Calculated properties

compound  system  method  remark  result
aqueous cleavage of the Si-O bond of SiF3-OAl(OH)3⁻ (a cluster model of a silicate of Al) by water  neat H₂O, associative path, 3 added explicit H₂O  PBE0-D3(BJ)/SMD//B3LYP-D4  this method missed its lab check; in ωB97M-V/SMD it lies below a neighboring minimum, so is no barrier from that side; includes the metal's uptake of water; the metal may hold too few waters; forms with a further bridge, which can be much lower, were left out  Gibbs energy of the fifth transition state relative to the separated reactants (H transfer, 25 °C) 29.9 kJ/mol
cleavage of the Si-N bond in Si(NH$_{2}$)F$_{2}$-N(SiH$_{3}$)$_{2}$ (Si3N4 cluster model) by aqueous HF in the presence of HCl  3 additional explicit water molecules, 1 M preassociated etchant, associative pathway  PBE0-D3(BJ)/SMD//B3LYP-D4  this method missed its lab check; a structure keeps a stray imaginary mode  Gibbs energy of the fifth transition state relative to the separated reactants (Si-N breaks, 25 °C) -45.0 kJ/mol
Si-N bond cleavage in Si(NH$_{2}$)F$_{2}$-N(SiH$_{3}$)$_{2}$ (silicon nitride cluster model) by HO$_{2}$⁻ in water, O-O bond of HO$_{2}$⁻ retained  explicit solvation by 3 further H2O, 1 mol dm⁻³ etchant, by an associative mechanism  ωB97M-V/SMD//B3LYP-D4  this method missed its lab check  Gibbs energy of the fifth transition state relative to the separated reactants (H transfer, 25 °C) -14.9 kJ/mol; Gibbs energy of the fifth intermediate relative to the separated reactants (adduct, 25 °C) -18.2 kJ/mol; Gibbs energy of the sixth transition state relative to the separated reactants (Si-N breaks, 25 °C) -8.9 kJ/mol; Gibbs energy of the product complex relative to the separated reactants (25 °C) -75.3 kJ/mol